According to r2SCAN+U+rVV10, Na$_{3}$MnIn$_{3}$Cl$_{8}$ [R$\bar{3}$m] has a total magnetic moment per atom of 0.00 μB/atom.